| Formula | Space group | Case | Functional | Remark | Result |
|---|---|---|---|---|---|
| ScTaB4 | Immm, orthorhombic | - | DFT-HSE06 | - | atomic volume 9 Å³ per atom |
| KTe | Pbam | - | DFT-r2SCAN | - | θD^el 158.2 K |
| RbMg4Sb3 | P4/mmm | - | DFT-PBEsol | doubtful | static dielectric constant 16 |
| Hf3ZrC4 | Pm-3m, cubic | - | DFT-PBEsol | - | atomic volume 12 Å³ per atom |
| BaCaSnSb2 | Cmc21, orthorhombic | - | DFT-PBEsol | - | atomic volume 34 Å³ per atom |
| Ir4Cu | I4/m, tetragonal | - | DFT-HSE06 | - | calculated band gap 0.0 eV |
| La3FeSb | P4mm, tetragonal | - | r2SCAN+rVV10 | - | atomic volume 28 Å³ per atom |
| CdZn3Te4 | P-4m2 | +1.6% biaxial strain in the (001) plane | PBEsol+U | - | atomic volume 30 Å³ per atom |
| WPt2Cu | Pmmm, orthorhombic | - | EV93 | - | average DOS within approximately ±0.2 eV of the Fermi level 0.670 states/eV per atom; mean magnitude of the group velocity on the Fermi surface 4.636 10⁵ m/s |
| SrCaN12 | F222 | - | TPSS | doubtful: it includes the strain energy of another functional's geometry | ΔE_mix vs. Fddd SrN6 and Fddd CaN6 1.877 meV/atom |
| ZrWS2Te2 | P3m1, trigonal | - | DFT (LDA) | - | average DOS within approximately ±0.2 eV of the Fermi level 0.414 states/eV per atom |
| MgCN2 | R-3m, rhombohedral | - | RS-DDH+SOC | - | calculated band gap 6.4 eV |